Calculated properties

| formula | case | functional | ionization potential [eV] |
|---|---|---|---|
| ZrS₂ | nanosheet | MS2 | 6.77 |